{"compound": "monoclinic LaVN3", "space_group": "C2/m, no. 12", "system": "temperature: 300, grain: 20, mass of: V, mass: 180.9", "method": "Boltzmann equation in r2SCAN, with V's mass set to 180.9", "average lattice thermal conductivity at room temperature for a grain size of 20 nm (BTE, r2SCAN, atomic mass of one element modified) [W/m-K]": 1.33}
{"compound": "rhombohedral ordered ZnTe0.25S0.75", "space_group": "R3m, no. 160", "system": "temperature: 300, grain: 20, mass of: Te, mass: 65.0", "method": "Boltzmann equation in r2SCAN+rVV10, with Te's mass set to 65", "average lattice thermal conductivity at room temperature for a grain size of 20 nm (BTE, r2SCAN, atomic mass of one element modified) [W/m-K]": 2.88}
{"compound": "cubic ordered Mg0.25Zn0.75S", "space_group": "P-43m, no. 215", "system": "temperature: 300, grain: 20, mass of: Mg, mass: 65.4", "method": "Boltzmann equation in r2SCAN, with Mg's mass set to 65.4", "average lattice thermal conductivity at room temperature for a grain size of 20 nm (BTE, r2SCAN, atomic mass of one element modified) [W/m-K]": 3.83}
{"compound": "tetragonal Ag2HgGeTe4", "space_group": "I-4, no. 82", "system": "temperature: 300, grain: 20, mass of: Hg, mass: 112.4", "method": "Boltzmann equation in r2SCAN+rVV10, with Hg's mass set to 112.4", "average lattice thermal conductivity at room temperature for a grain size of 20 nm (BTE, r2SCAN, atomic mass of one element modified) [W/m-K]": 0.35}
{"compound": "stannite-type Cu2ZnSiTe4", "system": "temperature: 300, grain: 20, mass of: Te, mass: 31.0", "method": "Boltzmann equation in r2SCAN, with Te's mass set to 31", "average lattice thermal conductivity at room temperature for a grain size of 20 nm (BTE, r2SCAN, atomic mass of one element modified) [W/m-K]": 1.53}
{"compound": "monoclinic ordered Mg0.25Zn0.75O", "space_group": "Cm, no. 8", "system": "temperature: 300, grain: 20, mass of: Mg, mass: 65.4", "method": "Boltzmann equation in r2SCAN, with Mg's mass set to 65.4", "average lattice thermal conductivity at room temperature for a grain size of 20 nm (BTE, r2SCAN, atomic mass of one element modified) [W/m-K]": 9.30}
{"compound": "cubic HgIn2O4", "space_group": "Fd-3m, no. 227", "system": "temperature: 300, grain: 20, mass of: Hg, mass: 65.0", "method": "Boltzmann equation in r2SCAN, with Hg's mass set to 65", "average lattice thermal conductivity at room temperature for a grain size of 20 nm (BTE, r2SCAN, atomic mass of one element modified) [W/m-K]": 2.49}
{"compound": "tetragonal ZnIn2GeAs4", "space_group": "I-42m, no. 121", "system": "temperature: 300, grain: 20, mass of: Zn, mass: 30.0", "method": "Boltzmann equation in r2SCAN+rVV10, with Zn's mass set to 30", "average lattice thermal conductivity at room temperature for a grain size of 20 nm (BTE, r2SCAN, atomic mass of one element modified) [W/m-K]": 2.91}